Task: estimate the LAK on r2SCAN geometries result for a Ga atom (bonded to 4 O at 1.80 to 1.88 Å) (the 2nd highest in coupling of 3 such) in a-InGaZnO$_{4}$ (sample 3, generated by quenching, no defect introduced) (remark: such values missed their lab check; a learned potential made the glass).
Answer: quadrupole coupling C_Q of ⁷¹Ga 16.6 MHz